When the band of the O-H stretch of OH bonded to Si (2 modes per cell) at the reacting site before the step O-H* + O-Ru(C5H5)* → (O)2Ru* + CpH (earlier: RuCp2 binds at O-H and loses Cp as CpH) on amorphous SiO2 with 4.1 OH per nm² (1.5 nm² cell) is calculated with r2SCAN+rVV10 (remark: not checked against measurements; one small patch, and a learned potential made the glass), the infrared intensity I⊥ (per cell, field perpendicular to the surface plane) is 43 km/mol.